DFT results

At the rigid-ion Morse (force field) level, Ge3SiO8 in P2, No. 3 (-1.5% biaxial strain parallel to (100)) shows an average volume per atom of 9 A^3/atom. At the r2SCAN level, B2 RuAl in Pm-3m, No. 221 (+1.2% biaxial strain parallel to (001)) shows a mass per unit volume of 7.913 g cm⁻³, an average nearest-neighbor distance of 2.594 Å, a shortest bond length from Ru to its first coordination sphere of 2.594 Å, a maximum first-shell bond length around ruthenium of 2.594 Å and a (001) out-of-plane strain of -1.049 %. Experiment gives unstrained RuAl (CsCl type (B2), Pm-3m) a density of 7.87 g/cm³ (theoretical density). At the PET-OMAD-S (machine-learned potential) level, CuPt-type InGaAs2 (+0.5% biaxial strain parallel to (0001)) (remark: without LO-TO splitting) shows an ω_max(Γ) of 239 cm^-1. At the GFN1-xTB (tight binding) level, Ga3AlP3As in Amm2, No. 38 (+2.4% axial strain along [100] at fixed cross-section) shows a strain-induced change in total energy of 4.612 meV/atom and a uniaxial stress (tension positive) of 2.697 GPa.